Computed values

gaseous SiFI3⁻, doublet, anion of: fluorotriiodosilane / ωB97X-D3(BJ) / widest I–Si–I angle 143 deg